Calculated properties

Crystal & Symmetry & Case & Functional & VBM depth below vacuum [eV] \\
\hline
α-Na2PtO3(001) surface & C2/c, no. 15 & - & r²SCAN & 1.29 \\
Lu2Mn2O7(211) surface & Fd-3m, no. 227 & - & r²SCAN & 5.32 \\
Cs2UF7(10-2) surface & P21/c, no. 14 & - & r2SCAN+rVV10 & 6.48 \\
Ba3Ge2Se7(100) surface & P21/c, no. 14 & - & r2SCAN+rVV10 & 5.16 \\
MgAl2O4 spinel(100) surface & Fd-3m, no. 227 & - & r2SCAN+rVV10 & 6.54 \\
InNbO4(001) surface & C2/m, no. 12 & - & r²SCAN & 6.85 \\
wurtzite-derived MgGeN2(100) surface & - & - & r²SCAN & 4.97 \\
Ca2CdS3(010) surface & Fdd2, no. 43 & - & r²SCAN & 5.77 \\
Ca2Sn2As3P(101) surface & C2, no. 5 & - & r2SCAN+rVV10 & 4.98 \\
Ag2MgSiS4(010) surface & Pc, no. 7 & - & r2SCAN+rVV10 & 6.05 \\
hexagonal InGaO3(10-10) surface & - & - & r²SCAN & 6.18 \\
Ba2InO3Cl(001) surface & P4/nmm, no. 129 & - & r²SCAN & 5.82 \\
Ba8V7O22(001) surface & C2/m, no. 12 & - & r2SCAN+U+rVV10 & 1.72 \\
scheelite-type BaWO4 & I41/a & (001) surface & r²SCAN & 7.19 \\
Sr3Zr2O7(010) surface & Fmm2, no. 42 & - & r²SCAN & 4.64 \\
PtS2(0001) surface & R-3m, no. 166 & - & r2SCAN+D4 & 6.21 \\
Na2CdSnS4 & I-4 & (100) surface & r²SCAN & 6.13 \\
BaZnO2 & P3121 & (01-12) surface & r²SCAN & 4.48 \\
α-Cs3Sb2Cl9(10-10) surface & P-3m1, no. 164 & - & r2SCAN+rVV10 & 5.38 \\
Cu2ZnIn2S5(101) surface & C2221, no. 20 & - & r²SCAN & 5.26 \\
Cu2BeSnTe4(001) surface & I-42m, no. 121 & - & r²SCAN & 4.71 \\
YbCl2(121) surface & Pbca, no. 61 & - & r²SCAN & 2.94 \\
Sr2Mg(BO3)2(001) surface & C2/m, no. 12 & - & r²SCAN & 4.14 \\
MgGa2GeN4(110) surface & Pmn21, no. 31 & - & r²SCAN & 5.33 \\